crystal  space group  system  functional  remark  result  lab value
HgBa2CuO4  P4/mmm  neutral Hg interstitial, 32-atom cell  PBEsol  -  electronic DOS in a window of about ±0.4 eV centered on the Fermi energy 0.110 states/eV per atom  -
MoSTe  P6_3mc  nanosheet, 1 ML  PET-OMat-S+D3(BJ) (machine-learned potential)  -  energy of cleavage 0.6 J/m2  -
Mo2SSe3  P21/m  sheet, 2 layers  PBE+D3(BJ)  doubtful  effective mass of electrons 1.02 mₑ  -
In3PAsSb  P3m1  -  SevenNet-0 (machine-learned potential)  -  elastic stiffness c44 12.39 GPa; polycrystalline Poisson's ratio ν (Hill average) 0.344; Vickers hardness predicted by an empirical model 2.074 GPa; longitudinal sound velocity v_l (polycrystalline) 3.347 km s⁻¹; transverse wave speed c_T in a polycrystalline solid 1.632 km s⁻¹; Θ_D (elastic) 174.3 K  -
Ca3La  Pm-3m  -  r2SCAN+D3(BJ)  doubtful: it includes the strain energy of another functional's geometry  heat of formation 0.1 eV atom⁻¹  -
TiNiSi4  R-3m  -  SevenNet-l3i5 (machine-learned potential)  -  bulk modulus B_0 114 GPa  -
GeSi5Ta3  -  film with its surfaces parallel to the (001) planes, approximately 13 Å in thickness, {0001}-oriented in the parent hexagonal frame, tin in place of the outermost silicon  PBEsol  -  theoretical band-gap energy 0.0 eV  -
GaTaO4  I41/amd  (110) surface, 9.1 Å film  r2SCAN+D3(BJ)+SOC  -  IP 7.9 eV  -
KSn2Cl5  Fmmm  -  r2SCAN  -  cell length a 11.36 Å; lattice parameter b 11.36 Å; unit-cell edge length c 14.05 Å  -
WTi3C4  R-3m  -  r2SCAN  -  electronic DOS in a window of about ±0.4 eV centered on the Fermi energy 0.258 states/eV per atom  -
gamma-tin difluoride  -  In on the Sn site (In_Sn), doped with 12.5% indium  PBEsol  -  cell length a 5.052 Å; unit-cell edge length c 8.050 Å; ⟨d_NN⟩ (dopant site, 4-fold coordination) 2.205 Å; change in average atomic volume -1.540 %  -
AgAl3Cu2  P2/m  (110)-oriented surface, 9.5 Å thick  LDA  -  workfunction 4.5 eV  -
body-centered cubic elemental tantalum  -  (111)-oriented surface, 13.3 Å thick  PBEsol  -  mean NN distance 2.737 Å; separation of the film's two opposite outermost atomic planes 11.75 Å; minimum atomic pair distance r_min 2.615 Å  -
As2In3P  P3m1  (11-20)-oriented surface, 6.5 Å thick  PBE  -  IP 5.0 eV  -
VHfS4  P2/m  sheet, 1 layer  PBE+D3(BJ)  -  workfunction 5.8 eV  -
GeO8Zr3  Cmmm  N on the O site (N_O) (site 2 of 3), 1 in every 16 substituted  HSE06@PBE  doubtful  theoretical largest spacing between adjacent energy levels near the Fermi level 2.508 eV  -
ordered Sn0.5Ge0.5  F-43m  B on the Sn site (B_Sn), 1 in every 16 substituted  SevenNet-l3i5 (machine-learned potential)  -  substitution energy E_sub 0.8 eV  -
Hf3TaS3Se5  Pm  sheet, 2 layers  LDA  -  workfunction 5.4 eV  -
ordered PdSi0.5Ge0.5  Pmc2_1  (010)-oriented surface, 12.3 Å thick  PBE  -  electronic DOS in a window of about ±0.2 eV centered on the Fermi energy 0.431 states/eV per atom  -
AlAs6InSc3Y  Pmm2  neutral vacant As site (Va_As) (site 3 of 6), 24-atom simulation cell  PBEsol  -  electronic DOS in a window of about ±0.4 eV centered on the Fermi energy 0.354 states/eV per atom  -
trigonal Te  P3121  (0001) surface, 8.0 Å film  PBE  -  workfunction 4.6 eV  Te (hexagonal, P3121): work function 4.95 eV
Ni2B (dinickel boride)  I4/mcm  -  vdW-DF2  -  electronic DOS in a window of about ±0.4 eV centered on the Fermi energy 0.601 states/eV per atom  -
As3GaIn2  P3m1  (11-20)-oriented surface, 8.4 Å thick  PBEsol  -  EA 4.0 eV  -
orthorhombic barium silicide  -  neutral vacant Ba site (Va_Ba) (9-fold site), 24-atom simulation cell  PBE  -  average outward relaxation of the first-neighbor shell around the defect 0.025 Å; maximum host-atom displacement 0.210 Å  -
ordered Hf0.75Zr0.25Se0.75S0.25Te  Cm  -  MACE-MPA-0 (machine-learned potential)  doubtful: it includes the strain energy of another functional's geometry  heat of formation -1.1 eV atom⁻¹  -
ZnAl2  P-3m1  under -3% of biaxial strain in the (0001) plane ({111} on the underlying cubic axes)  RPBE  -  electronic DOS in a window of about ±0.4 eV centered on the Fermi energy 0.357 states/eV per atom  -
AlGaO3  R-3  (10-11)-oriented surface, 16.1 Å thick  optB88-vdW  -  IP 7.2 eV  -
ordered In0.5Ga0.5N  P-4m2  neutral vacant Ga site (Va_Ga), 32-atom simulation cell  PBEsol  -  average outward relaxation of the first-neighbor shell around the defect 0.333 Å; maximum host-atom displacement 0.336 Å  -
CoFe2Ni  P4/mmm  (110)-oriented surface, 4.0 Å thick  LDA  doubtful: the cells may differ in a second way, such as a distortion that only some of them made, so their differences needn't come from the stated change  workfunction 5.2 eV  -
CdSe (cadmium(II) selenide)  -  film with its surfaces parallel to the (110) planes, approximately 13 Å thick  PBE+D4  -  theoretical band-gap energy 1.2 eV  -
PbTh  -  film with its surfaces parallel to the (11-20) planes, approximately 9 Å thick, with In on the outermost Pb sites  r2SCAN  -  workfunction 3.2 eV  -
Ag2S (disilver sulfide)  Cmcm  (010)-oriented surface, 10.4 Å thick  r2SCAN  -  EA 4.4 eV  Ag2S (P21/c): electron affinity 3.66 eV